At the r2SCAN+rVV10 level, NaInSnCl4 (space group P21/m) shows a mean atomic volume of 31 Å3/atom.

According to r2SCAN, Mn3VS8 (space group P63mc) has a mean atomic volume of 18 Å3/atom.

According to r2SCAN, Sc2Ga3Sn3 (space group Pmmm) has a mean atomic volume of 21 Å3/atom.

At the r2SCAN+U level, Mn2O(BO3) (space group P21/c) shows a mean atomic volume of 10 Å3/atom.